Computed values

Formula; Case; Method; Remark; Result
rearranged form of fluorinated α-Al2O3(1-102), with terminal F and bridging F, after replacing 3.3 O per nm² by 2 F each; simulation cell with a 1.22 nm² cross-section parallel to the surface; r²SCAN+rVV10; a rebuilt layer, which a real surface needn't reach; "⟨q_Bader⟩, added F, CN_Al = 2 -0.90 e; mean F-Al bond length for added F bonded to 2 Al 1.829 angstrom"
a rearranged form of bare monoclinic ZrO2(001), after replacing 5.6 O per nm² by 2 F each; 1.07 nm² cell; r²SCAN+rVV10; -; "⟨q_Bader⟩, added F, CN_Zr = 2 -0.75 e; mean F-Zr bond length for added F bonded to 2 Zr 2.111 angstrom"
F-covered Ru(10-10) at a coverage of 6.5 F atoms/nm², starting from the clean surface; simulation cell with a 0.92 nm² cross-section parallel to the surface; r²SCAN+rVV10; "its electronic state is in doubt; r2SCAN+rVV10's magnetism here may be an artefact"; "⟨q_Bader⟩, added F, CN_Ru = 2 -0.62 e; mean F-Ru bond length for added F bonded to 2 Ru 2.077 angstrom"
initially adsorbate-free anatase TiO₂(001) with 0.8 O per nm² swapped for S; simulation cell with a 1.28 nm² cross-section parallel to the surface; r²SCAN+rVV10; the starting surface has a lower form; "⟨q_Bader⟩, added S, CN_Ti = 2 -1.00 e; mean S-Ti bond length for added S bonded to 2 Ti 2.410 angstrom"
AlN(10-10), with one F on each top Al and one H on each top N, after replacing 1.1 N per nm² by 3 F each; 0.93 nm² cell; r²SCAN+rVV10; a rebuilt layer, which a real surface needn't reach; "⟨q_Bader⟩, added F, CN_Al = 2 -0.94 e; mean F-Al bond length for added F bonded to 2 Al 1.792 angstrom"